Calculated properties

Within r²SCAN+rVV10, an inhibitor layer of (dimethylamino)trimethylsilane (bound by SiMe3(NMe2) + H* → SiC3H9* + C2H7N) on (-111) facet of monoclinic HfO2 bearing 2.3 terminal and 2.3 bridging hydroxyl (OH) groups per square nanometer (1.31 nm² cell, 0.8 molecules per nm²) is found to have a mean length of the Si-O bonds to the surface of 1.64 Å, a mean Bader charge of a molecule's largest adsorbed fragment of 0.84 e and a change in the cell's dipole moment from the uninhibited surface (positive if its positive end points outward) of 0.12 e Å.